DFT results

r²SCAN gives LaY₃Pd₄O₁₀ in Pm an average nearest-neighbor distance around La (CN = 8) of 2.523 Å and an average nearest-neighbor distance around Y (CN = 8) of 2.443 Å.